DFT results

Calculations on AlNi2Nb (space group P4/mmm, no. 123) with r2SCAN+rVV10 yield a ρ0λ along c of 12.31 10⁻¹⁶ Ω m².
With PBEsol, we obtain for YIr3B2 (space group P6/mmm) a ρ0λ along c of 8.001 10⁻¹⁶ Ω m².
With r2SCAN, we obtain for La3ZnCd2 (space group P4/mmm) (on the lattice of La3ZnIn2) a ρ0λ along c of 17.01 10⁻¹⁶ Ω m².
With r2SCAN, we obtain for SnAs (space group P63/mmc) a ρ0λ along c of 12.58 10⁻¹⁶ Ω m².
With r2SCAN, we obtain for PtTiY (space group P4/nmm, no. 129) (in the unit cell of YScPt) a ρ0λ along c of 17.70 10⁻¹⁶ Ω m².
With r2SCAN, we obtain for Au2Ag3In (space group P-6m2) a ρ0λ along c of 12.51 10⁻¹⁶ Ω m².
Calculations on MoNbAl2 (space group P4/mmm) (on the lattice of TiNbAl2) with r2SCAN yield a ρ0λ along c of 9.937 10⁻¹⁶ Ω m².
Calculations on eta-Hf3N2 (space group R-3m) with PBEsol yield a ρ0λ along c of 16.86 10⁻¹⁶ Ω m².
With r2SCAN, we obtain for LaAuInGe2 (space group I-4m2) (on the lattice of LaAuAgGe2) a ρ0λ along c of 7.193 10⁻¹⁶ Ω m².
Calculations on Pt3HfMg2 (space group P4/mmm, no. 123) with r2SCAN yield a ρ0λ along c of 37.40 10⁻¹⁶ Ω m².
Calculations on Ta2P3 (space group P-6m2) (on the lattice of Mo2P3) with r2SCAN (remark: doubtful) yield a ρ0λ along c of 16.09 10⁻¹⁶ Ω m².
Calculations on InCuCa2 (space group P4/mmm, no. 123) (in the unit cell of Ca2AgIn) with r2SCAN yield a ρ0λ along c of 14.62 10⁻¹⁶ Ω m².
Calculations on Ga2Pt2CaSr (space group P-3m1, no. 164) (in the unit cell of SrYPt2Ga2) with PBEsol yield a ρ0λ along c of 29.80 10⁻¹⁶ Ω m².
Calculations on TiCd2 (space group P4/nmm) (on the lattice of TiAg2) with r2SCAN yield a ρ0λ along c of 12.98 10⁻¹⁶ Ω m².
Calculations on Pd2SrGeP (space group I4mm, no. 107) with r2SCAN yield a ρ0λ along c of 10.90 10⁻¹⁶ Ω m².
Calculations on Zn3MoTi2 (space group P4/mmm, no. 123) with r2SCAN yield a ρ0λ along c of 19.15 10⁻¹⁶ Ω m².
Calculations on SrCuIn2Ge (space group I4mm) with r2SCAN (remark: doubtful: two programs disagree under PBEsol) yield a ρ0λ along c of 51.92 10⁻¹⁶ Ω m².
With r2SCAN, we obtain for NbW4Ta (space group P-3m1, no. 164) a ρ0λ along c of 9.021 10⁻¹⁶ Ω m².
Calculations on W3Ta2Hf (space group P-3m1, no. 164) (in the unit cell of TiTa2W3) with r2SCAN yield a ρ0λ along c of 8.089 10⁻¹⁶ Ω m².
Calculations on NiSn2 (space group I4/mcm) with PBEsol yield a ρ0λ along c of 11.54 10⁻¹⁶ Ω m².
Calculations on ZnCuBa4 (space group P4/mmm, no. 123) (in the unit cell of Ba4AgZn) with PBEsol yield a ρ0λ along c of 27.50 10⁻¹⁶ Ω m².
With r2SCAN, we obtain for ScLaS2 (space group R3m, no. 160) (in the unit cell of LaYS2) a ρ0λ along c of 64.64 10⁻¹⁶ Ω m².
With r2SCAN, we obtain for Pt4CuIr (space group I422, no. 97) (in the unit cell of IrCuAl4) a ρ0λ along c of 7.758 10⁻¹⁶ Ω m².
With PBEsol, we obtain for Ga3NAs2 (space group P3m1, no. 156) (under 1.5 GPa) a ρ0λ along c of 136.2 10⁻¹⁶ Ω m².